First-principles data

Pt4S3Se5 (P3m1) (+2.4% biaxial strain in the (0001) plane) was studied in rev-vdW-DF2, where its mean atomic volume equals 19.8 Å³/atom.